{"formula": "OsCoSr2O6", "sg": "P-1, No. 2", "case": "189Os Mössbauer resonance", "xc": "r²SCAN", "osmium isomer shift δIS (rel. to Ir-189 source) [mm/s]": -0.77}